Simulation summary

clean Co(0001) vs. amorphous SiO2 with 4.1 OH/nm², initial uptake of bis(cyclopentadienyl)ruthenium with no inhibitor, precursor at 10 Pa; transition-state theory on r²SCAN+rVV10 (no better than guessing on published processes) (remark: this method missed its lab check on sticking probabilities; first steps on ideal surfaces, not a film's selectivity; one patch of a glass that a learned potential made; the slab has a lower form; this approach missed its lab check on selectivity; uptake on Co(0001) may be too high); log10 of the uptake rate ratio of Co(0001) to SiO2 at 150 °C 18.2; log10 of the uptake rate ratio of Co(0001) to SiO2 at 250 °C 14.6; log10 of the uptake rate ratio of Co(0001) to SiO2 at 350 °C 12.2